Crystal; Space group; Case; Method; Remark; Result
columbite-type MgV2O6; Pbcn; interstitial Ga; DFT (r2SCAN); -; "binding energy E_b of one inserted Ga atom 0.83 eV; lattice volume expansion due to a single gallium interstitial 14.4 Å3; net spin moment change of the simulation cell after inserting one gallium atom 3 μ_B"
VS (vanadium monosulfide); P63/mmc; gallium interstitial; DFT (r2SCAN); with the framework broken; binding energy E_b of one inserted Ga atom -5.92 eV
YZr2N3; I4/mmm; gallium interstitial; DFT (r2SCAN); with one N atom pushed out of its site, with the framework broken; binding energy E_b of one inserted Ga atom -6.59 eV
orthorhombic Ag3Sn; -; gallium interstitial; DFT (r2SCAN); -; "binding energy E_b of one inserted Ga atom -1.84 eV; lattice volume expansion due to a single gallium interstitial 30.7 Å3; net spin moment change of the simulation cell after inserting one gallium atom 0.00 μ_B"
Hf2Al4C5; R-3m; gallium interstitial; DFT (r2SCAN); with one Al atom pushed out of its site, with the framework broken; binding energy E_b of one inserted Ga atom -1.34 eV
Cd2TeSe; P-4m2; interstitial Ga; DFT (r2SCAN); -; "binding energy E_b of one inserted Ga atom -1.92 eV; lattice volume expansion due to a single gallium interstitial 24.6 Å3; net spin moment change of the simulation cell after inserting one gallium atom 0.00 μ_B"
Fe7InN2; Fm-3m; interstitial Ga; DFT (r2SCAN); with one Fe atom pushed out of its site, with the framework broken; binding energy E_b of one inserted Ga atom -2.26 eV
Pt13B2; P-1; gallium interstitial; DFT (r2SCAN); -; "binding energy E_b of one inserted Ga atom -0.58 eV; lattice volume expansion due to a single gallium interstitial 15.1 Å3; net spin moment change of the simulation cell after inserting one gallium atom 0.00 μ_B"
scrutinyite (lead dioxide); -; gallium interstitial; DFT (r2SCAN); -; "binding energy E_b of one inserted Ga atom 4.21 eV; lattice volume expansion due to a single gallium interstitial 30.3 Å3; net spin moment change of the simulation cell after inserting one gallium atom 0.00 μ_B"
Zr8C3N2; C2/m; gallium interstitial; DFT (r2SCAN); -; "binding energy E_b of one inserted Ga atom -1.34 eV; lattice volume expansion due to a single gallium interstitial 17.6 Å3; net spin moment change of the simulation cell after inserting one gallium atom 0.00 μ_B"
MnP-type NiSi; Pnma; interstitial Ga; DFT (r2SCAN); with one Ni atom pushed out of its site, with the framework broken; binding energy E_b of one inserted Ga atom -2.47 eV
V2GaC; P63/mmc; gallium self-interstitial; DFT (r2SCAN); -; "binding energy E_b of one inserted Ga atom -2.53 eV; lattice volume expansion due to a single gallium interstitial 15.0 Å3; net spin moment change of the simulation cell after inserting one gallium atom 0.00 μ_B"
Pb3SnTe4; P4/mmm; interstitial Ga; r²SCAN+rVV10; -; "binding energy E_b of one inserted Ga atom -1.58 eV; lattice volume expansion due to a single gallium interstitial 37.4 Å3; net spin moment change of the simulation cell after inserting one gallium atom 0.00 μ_B"